Calculated properties

According to LAK on r²SCAN geometries, a Zn atom (bonded to 4 O and 1 H; to 4 O without the defect; 1.92 Å from the defect) at interstitial H (charge -1; as H on metal; nearest metals Zn at 1.6 Å, Zn at 1.9 Å, In at 2.5 Å, Zn at 2.7 Å and In at 2.8 Å) in InGaZnO4 quenched into the amorphous state at 3 K ps⁻¹ (remark: such values missed their lab check; a learned potential made the glass; usually not the lowest form at this charge; includes a lasting rearrangement of the glass; the sign means little, as η is near 1) has a ⁶⁷Zn quadrupolar coupling constant C_Q of -11.2 MHz.